Calculated properties

When amorphous HfO2 with F (rearranged, 6.7 HF adsorbed per nm²) (lateral cell area of 1.20 nm²) is calculated with r²SCAN+rVV10 (remark: a rebuilt layer, which a real surface needn't reach; one patch of a glass that a learned potential made), the mean net Bader charge on added F coordinated to 2 Hf and lying more than 0.6 Å below at least one of them is -0.76 e and the average F-Hf bond length for added F bonded to 2 Hf (at least one of them more than 0.6 Å above the F) is 2.122 Å.